Task: estimate the EAM (force field) result for TiCu₅ (space group Cmmm, orthorhombic) (remark: doubtful: it relaxed to a cell whose proportions differ from the given one's by over 8%).
Answer: shear modulus (Hill average) 24.45 GPa, Young's modulus (Hill average) 64.94 GPa, Poisson's ratio (Hill average) 0.328, longitudinal speed of sound in a polycrystal 3.512 km/s, transverse speed of sound in a polycrystal 1.777 km/s and elastic Debye temperature 251.8 K

Q: What does r2SCAN give for HfCoCuAl (space group Pmm2, orthorhombic)?
A: The volume is 14.3 Å³/atom.

Q: What does rVV10 give for SnSb₂Te₄ (space group R3̄m, rhombohedral) (-2.4% isotropic strain within the (0001) plane)?
A: The calculated band gap is 0.18 eV.

Task: estimate the r2SCAN result for NaCuC2 (space group P4/mmm) (+1% uniaxial strain along [100]).
Answer: energy relative to the unstrained cell 0.216 meV/atom and uniaxial stress, positive in tension 0.404 GPa

Task: estimate the LDA result for BeAuVO₄ (space group I4̄, tetragonal).
Answer: lowest optical phonon at the zone centre (negative if imaginary) -78.51 cm⁻¹

Q: What does PET-OMat-S (machine-learned potential) give for Lu₂N (space group R3̄m, rhombohedral)?
A: The volume is 19.0 Å³/atom.

Q: What does PBEsol give for Ti₄NbWAl₆ (space group C2/m, monoclinic)?
A: The energy of formation is -0.34 eV/atom.

Task: estimate the PBEsol result for LaZrTaO₆ (space group P3̄1c, trigonal).
Answer: calculated band gap 4.22 eV

Q: What does PBEsol give for BaCoAsO6 (space group P312)?
A: The energy of formation is -1.59 eV/atom.

Q: What does r2SCAN give for Y₄Au₃Li (space group P4/mmm, tetragonal)?
A: The volume is 23.8 Å³/atom.

Task: estimate the PBEsol+DMFT result for Y₃ZrTi₂N₆ (space group C2/m, monoclinic).
Answer: largest lasting moment of a d shell in the paramagnet 0.103 μB, largest instantaneous moment of a d shell 1.374 μB and mass enhancement of the quasiparticles 1.123

Task: estimate the PBEsol result for K₂AuAs (space group Cmcm, orthorhombic) (remark: doubtful).
Answer: mean electronic relative permittivity 7.621, mean lattice thermal conductivity at 300 K 0.949 W/(m K), mean lattice thermal conductivity at 300 K with a single isotope of each element 0.950 W/(m K) and long-wavelength refractive index (mean over directions) 2.761

Q: What does MEAM (force field) give for Mn₂Fe (space group C2/c, monoclinic) (remark: without LO-TO splitting)?
A: The top optical phonon is 236 cm-1.

Q: What does r2SCAN+rVV10+SOC give for ordered Cd₀.₂₅Hg₀.₅Zn₀.₂₅Te (space group P4̄m2, tetragonal)?
A: The volume is 32.8 Å³/atom.

Task: estimate the PET-MAD-S 1.6 (machine-learned potential) result for RbK3Zn2Se4 (space group Cm).
Answer: volume 30.1 Å³/atom

Task: estimate the SevenNet-l3i5 (machine-learned potential) result for BaPd₂Zn (space group R3̄m, rhombohedral).
Answer: lowest optical phonon at the zone centre (negative if imaginary) 47.19 cm⁻¹